First-principles data

When a neutral missing Nb atom (site 3 of 3) in Nb5TiC6 (niobium titanium carbide) (space group C2/m, no. 12) (36-atom supercell, referenced to the pure elements) is calculated with DFT-PBEsol (remark: doubtful), the formation enthalpy is 5.52 eV.

We ran r2SCAN+rVV10 on a neutral Pt-on-Ru antisite in intermetallic Ru2CoPtAl4 (space group Cmmm, no. 65) (32-atom supercell, referenced to the pure elements) and found that its formation enthalpy is -1.13 eV.

When a neutral Pd vacancy (site 2 of 5) in ScPd14Zn (space group P4/mmm) (32-atom cell, from the pure elements) is calculated with SevenNet-0 (machine-learned potential), the formation enthalpy is 0.87 eV.

When a neutral Sc-on-Sn antisite in Sc3SnN2 (scandium tin nitride) (space group P6_3/mmc, no. 194) (36-atom supercell, referenced to the pure elements) is calculated with DFT-HSE06 (remark: doubtful: it includes the strain energy of another functional's geometry), the formation enthalpy is 1.83 eV.

We ran DFT-r2SCAN on a neutral Ga-on-Rh antisite in intermetallic Mg2RhGa (space group P6_3/mmc, no. 194) (32-atom supercell, referenced to the pure elements) and found that its formation enthalpy is 0.66 eV.

When a neutral missing La atom (next to 3 Bi and 3 Te) in La8Bi4SbTe3 (space group R-3m, no. 166) (32-atom supercell, referenced to the pure elements) is calculated with DFT-PBEsol (remark: doubtful), the formation enthalpy is 2.96 eV.

We ran r2SCAN+D3(BJ) on a neutral interstitial O atom in Ga2AlTe3 (gallium aluminum telluride) (space group C2/m, no. 12) (36-atom supercell, referenced to the pure elements) and found that its formation enthalpy is -3.54 eV.

When a neutral missing Ta atom (next to 14 Ta) in a sheet of Ta5Se2 (tantalum selenide) (28-site supercell, μ_Se at the Se-rich limit) is calculated with DFT-r2SCAN, the formation enthalpy is 3.89 eV.

When a neutral Co-on-Al antisite in intermetallic Co3Ga2Al (space group P4/mmm, no. 123) (24-atom supercell, referenced to the pure elements) is calculated with SCAN+rVV10 (remark: doubtful: it includes the strain energy of another functional's geometry), the formation enthalpy is 1.38 eV.

We ran DFT-PBEsol on a neutral Sb vacancy in Pd5Cu2Sb (space group C2/m) (32-atom cell, from the pure elements) and found that its formation enthalpy is 3.10 eV.

We ran SevenNet-0 (machine-learned potential) on a neutral Na-on-In antisite (site 1 of 2) in NaIn2BiI6 (sodium indium bismuth iodide) (space group R3, no. 146) (30-atom supercell, referenced to the pure elements) and found that its formation enthalpy is -1.48 eV.

We ran DFT-HSE06 on a neutral missing Zn atom (site 4 of 8) in Zn8S3Se3Te2 (space group P3m1, no. 156) (48-atom supercell, referenced to the pure elements) (remark: doubtful: it includes the strain energy of another functional's geometry) and found that its formation enthalpy is 3.83 eV.